α-Al2O3 (R-3c, no. 167), Cd at the Al position (Cd_Al), charge 0, spin 1/2, about C1 symmetry, nucleus: O with 3 Al at 1.83 to 1.97 Å and 1 Cd at 2.03 Å, 4.11 Å from the atom with the most spin by r2SCAN on HSE06 geometries (remark: in a test radical the isotropic part was over 25% off the all-electron value) => ¹⁷O isotropic hyperfine coupling constant -37.7 MHz, ¹⁷O anisotropic hfi parameter (A∥ − a)/2 -36.0 MHz
HfZrO4 (Pc, no. 7), La-H pair (La_Zr–H_i), polar orthorhombic phase, Hf and Zr in alternate (001) planes, charge +1, spin 1/2, about C1 symmetry, nucleus: O with 1 Zr at 2.13 Å, 2 Hf at 2.15 to 2.24 Å and 1 La at 2.46 Å, 4.68 Å from the atom with the most spin by r2SCAN on HSE06 geometries (remark: a lower, rearranged state exists; in a test radical the isotropic part was over 25% off the all-electron value) => ¹⁷O isotropic hyperfine coupling constant -4.63 MHz, ¹⁷O anisotropic hfi parameter (A∥ − a)/2 -3.90 MHz